Simulation summary

| Crystal | Symmetry | System | Theory | Remark | Isotropic component of the ⁴⁵Sc hyperfine interaction [MHz] | Anisotropic hyperfine constant b of ⁴⁵Sc (A∥ = a + 2b) [MHz] |
|---|---|---|---|---|---|---|
| monoclinic ZrO2 | P21/c | Sc on Zr's site next to interstitial H, charge +1, spin 1/2, about C1 symmetry, nucleus: Sc with 7 O at 2.11 to 2.27 Å and 1 H at 2.28 Å, part of the defect, 2.27 Å from the atom with the most spin | DD-PBE0 on HSE06 geometries | transition-metal guests' couplings missed their lab check; a lower, rearranged state exists | -9.95 | -0.29 |